First-principles data

crystal	space group	system	theory	remark	mean phonon-defect scattering rate τ⁻¹ at a frequency of 0.5 THz [ns⁻¹]	mean phonon-defect scattering rate τ⁻¹ at a frequency of 1 THz [ns⁻¹]
wurtzite ZnO	P63mc	Sr on Zn's site, neutral, 1e20 defects/cm³	HSE06 (partly with r2SCAN force constants) + T-matrix and Boltzmann transport	the same calculation in r2SCAN missed its lab check; the longest shear waves are probably too slow	0.088	1.6